Simulation summary

Q: What does PBEsol give for neutral antisite cadmium on the barium sublattice in Ba2CdO6Te (No. 148) (30 atoms per supercell, pure elements as reference)?
A: The formation energy is 5.02 eV.

Q: What does MACE-MPA-0 (machine-learned potential) give for As2Ba4O (No. 107)?
A: The volume is 34.0 Å³ per atom.

Task: estimate the r2SCAN result for the (100) surface of Zr2AlSi2 (Immm) (5.8 Å film).
Answer: surface energy 1.92 J/m²

Task: estimate the PBEsol result for Cu2Mg2Sn2Sr (No. 166).
Answer: bulk modulus 44 GPa

Q: What does HSE06 give for Fe3P4Ru (No. 5)?
A: The volume is 11.7 Å³ per atom.

Task: estimate the HSE12 result for a neutral missing platinum atom in In4Pd3Pt (No. 146) (32-atom supercell) (remark: doubtful).
Answer: density of states within about 0.4 eV of the Fermi level 0.227 states/eV per atom

Task: estimate the HISS result for CHfN2Ti3 (No. 1).
Answer: calculated band gap 0.00 eV

Q: What does SevenNet-0 (machine-learned potential) give for Mg2Y2Pd8Sn3Pb (Cm)?
A: The bulk modulus is 93 GPa.

Task: estimate the PBEsol result for a (101) slab of PtRu2Sc3 (No. 123) (thickness t = 12.2 Å).
Answer: work function 3.44 eV

Task: estimate the SOGGA result for a selenium-on-gallium substitution in chalcopyrite CuGaS2 (Se doping level: 10%).
Answer: net spin moment of the cell 1 μB and largest spin moment on one atom 0.187 μB

Q: What does PBEsol give for a thin (0001)-oriented layer of CoNi2 (roughly 12 Å in thickness, a {111} face of the cubic parent, outermost nickel substituted with copper)?
A: The mean distance to the nearest neighbour is 2.431 Å, the height between the outermost atoms is 10.10 Å and the distance from a replaced site to the nearest atom of the rest of the film is 2.508 Å.

Q: What does r²SCAN+D3(BJ) give for a (110) slab of Mg3MoN4 (No. 12) (thickness t = 11.2 Å)?
A: The electron affinity is 2.52 eV.

Q: What does r²SCAN+D3(BJ) give for an arsenic-on-sulfur substitution (site 3 of 3) in S3SeSn2 (No. 8) (As doping level: 16.7%)?
A: The lattice constant a is 13.24 Å, the lattice constant b is 3.781 Å, the lattice constant c is 6.531 Å, the mean distance from the doped site to its 3 nearest neighbours is 2.689 Å and the change in volume per atom is -2.529 %.

Q: What does r2SCAN give for Pb substituting for In (10-fold site) in Sr3In11 (C2/m) (1 in 22)?
A: The density of states within about 0.4 eV of the Fermi level is 0.364 states/eV per atom.

Q: What does r²SCAN+SOC give for a nitrogen-on-carbon substitution (site 2 of 3) in C5Ta2Zr4 (No. 12) (1 out of 15)?
A: The density of states within about 0.4 eV of the Fermi level is 0.276 states/eV per atom.

Q: What does PBEsol give for AgAl4InSe8 (No. 111)?
A: The transverse speed of sound in a polycrystal is 1.961 km/s and the elastic Debye temperature is 223.5 K.